Simulation summary

- AlAg<sub>7</sub> (I4/mmm), (100) surface, 6.1 Å thick film: HSE06 (remark: doubtful: it includes the strain energy of another functional's geometry) specific surface energy 0.9 J/m²
- AuInTe2, sheet: HSE06 length of lattice vector a 7.007 Å, lattice parameter b 7.299 Å, thickness excluding van der Waals radii 3.182 Å